| crystal | space group | case | functional | remark | result |
|---|---|---|---|---|---|
| BaAgSn6 | P4/mmm | - | hybrid DFT (HSE06) | doubtful: it includes the strain energy of another functional's geometry | ΔEf -0.14 eV per atom |
| gray arsenic | - | +2.4% biaxial strain parallel to (0001) | PET-OMat-S+D3(BJ) (machine-learned potential) | - | strain energy Es 10.02 meV/atom; average in-plane normal stress (+ tensile, − compressive) 3.179 GPa |